Boltzmann equation in r²SCAN, with Nb's mass set to 50.9 predicts that Nb$_3$Ta$_3$Ce$_2$S$_{12}$ (space group R32, no. 155) (temperature: 300, mass of: Nb, mass: 50.9) (remark: without scattering by spins) has a b-axis lattice thermal conductivity at room temperature (BTE, r2SCAN) with the atomic mass of one element changed of 14.02 W/(m K) and a κ$_{ph}$ ∥ c (300 K, phonon BTE, DFT-r2SCAN, modified mass for one element) of 3.61 W/(m K). Boltzmann equation in r²SCAN+rVV10, with Ge's mass set to 28 predicts that TiRu$_2$Ge (space group Fm$\bar{3}$m, no. 225) (temperature: 300, mass of: Ge, mass: 28.0) (remark: without scattering by electrons) has a b-axis lattice thermal conductivity at room temperature (BTE, r2SCAN) with the atomic mass of one element changed of 27.30 W/(m K) and a κ$_{ph}$ ∥ c (300 K, phonon BTE, DFT-r2SCAN, modified mass for one element) of 27.30 W/(m K). Boltzmann equation in r²SCAN, with P's mass set to 14 predicts that MnGeP$_2$ chalcopyrite (temperature: 300, mass of: P, mass: 14.0) (remark: without scattering by spins) has a b-axis lattice thermal conductivity at room temperature (BTE, r2SCAN) with the atomic mass of one element changed of 18.04 W/(m K) and a κ$_{ph}$ ∥ c (300 K, phonon BTE, DFT-r2SCAN, modified mass for one element) of 19.57 W/(m K). Boltzmann equation in r²SCAN, with Zn's mass set to 24.3 predicts that ZnCa$_2$SiTe (space group P6$_3$/mmc, no. 194) (temperature: 300, mass of: Zn, mass: 24.3) (remark: without scattering by electrons) has a b-axis lattice thermal conductivity at room temperature (BTE, r2SCAN) with the atomic mass of one element changed of 5.28 W/(m K) and a κ$_{ph}$ ∥ c (300 K, phonon BTE, DFT-r2SCAN, modified mass for one element) of 3.49 W/(m K). Boltzmann equation in r²SCAN, with Co's mass set to 65.4 gives Be3CoSe4 (space group P-43m) (temperature: 300, mass of: Co, mass: 65.4) (remark: without scattering by spins) a b-axis lattice thermal conductivity at room temperature (BTE, r2SCAN) with the atomic mass of one element changed of 37.27 W/(m K) and a κ$_{ph}$ ∥ c (300 K, phonon BTE, DFT-r2SCAN, modified mass for one element) of 37.27 W/(m K). Boltzmann equation in r²SCAN, with V's mass set to 109 gives orthorhombic VPO$_4$ (space group Cmcm, no. 63) (temperature: 300, mass of: V, mass: 109.0) (remark: without scattering by spins) a b-axis lattice thermal conductivity at room temperature (BTE, r2SCAN) with the atomic mass of one element changed of 17.39 W/(m K) and a κ$_{ph}$ ∥ c (300 K, phonon BTE, DFT-r2SCAN, modified mass for one element) of 14.89 W/(m K).